DFT results

crystal, symmetry, system, method, remark, result
IrSi, Pnma, "dissolved In, rich limits set by the pure elements or spontaneous vacancies, ignoring other compounds", optB86b-vdW on r2SCAN geometries, not checked against measurements, "equilibrium activation energy of diffusion as an interstitial, from its most stable site (Ir-rich) 4.30 eV; equilibrium activation energy of diffusion as an interstitial, from its most stable site (Si-rich) 4.48 eV"
TaC, Fm-3m, "dissolved Nb, rich limits set by the pure elements or spontaneous vacancies, ignoring other compounds", optB86b-vdW on r2SCAN geometries, not checked against measurements, "equilibrium activation energy of diffusion as an interstitial, from its most stable site (Ta-rich) 12.78 eV; equilibrium activation energy of diffusion as an interstitial, from its most stable site (C-rich) 13.38 eV"
MoN, "Pnma, #62", "Os impurity, element-rich limits at μi = μi(pure element) or where a vacancy formation energy reaches zero, other compounds neglected", optB86b-vdW on r2SCAN geometries, "not checked against measurements; the perfect host can distort, which makes this less sure; this route is in doubt", "equilibrium activation energy of diffusion as an interstitial, from its most stable site (Mo-rich) 8.32 eV; equilibrium activation energy of diffusion as an interstitial, from its most stable site (N-rich) 9.40 eV"
HfB2, P6/mmm, "dissolved W, rich limits set by the pure elements or spontaneous vacancies, ignoring other compounds", RPBE on r2SCAN geometries, not checked against measurements; may not be converged with the cell's size; this route is in doubt, "equilibrium activation energy of diffusion as an interstitial, from its most stable site (Hf-rich) 12.70 eV; equilibrium activation energy of diffusion as an interstitial, from its most stable site (B-rich) 15.63 eV"
W, "Pm-3n, #223", Ir impurity, RPBE on r2SCAN geometries, the same calculation in r2SCAN missed its lab check, "equilibrium activation energy of diffusion as an interstitial, from its most stable site 7.51 eV"
IrO2, P42/mnm, "dissolved Li, rich limits set by the pure elements or spontaneous vacancies, ignoring other compounds", DFT-r2SCAN, not checked against measurements, "equilibrium activation energy of diffusion as an interstitial, from its most stable site (Ir-rich) 0.22 eV; equilibrium activation energy of diffusion as an interstitial, from its most stable site (O-rich) 2.74 eV"
ZrC, "Fm-3m, #225", "Sn impurity, element-rich limits at μi = μi(pure element) or where a vacancy formation energy reaches zero, other compounds neglected", DFT-r2SCAN, not checked against measurements, "equilibrium activation energy of diffusion as an interstitial, from its most stable site (Zr-rich) 7.42 eV; equilibrium activation energy of diffusion as an interstitial, from its most stable site (C-rich) 8.43 eV"
Nb4N3, "I4/mmm, #139", "Si impurity, element-rich limits at μi = μi(pure element) or where a vacancy formation energy reaches zero, other compounds neglected", PBEsol on r2SCAN geometries, not checked against measurements, "equilibrium activation energy of diffusion as an interstitial, from its most stable site (Nb-rich) 3.77 eV; equilibrium activation energy of diffusion as an interstitial, from its most stable site (N-rich) 5.67 eV"